We ran HSE06 on a nitrogen-for-oxygen substitution (N_O) in zinc monoxide (ZnO) (charge 0, spin 1/2, about Cs symmetry, nucleus: Zn with 3 O at 1.96 to 1.98 Å and 1 N at 2.01 Å, 2.01 Å from the atom with the most spin) (remark: its structure isn't quite that of the measured centre; the isotropic part lacks core polarization) and found that its zinc-67 hyperfine interaction along the principal axis of weakest coupling is -5.18 MHz, its middle ⁶⁷Zn A-tensor principal value (ordered by magnitude) is -9.19 MHz and its largest-magnitude principal value of the ⁶⁷Zn hyperfine tensor is 13.8 MHz.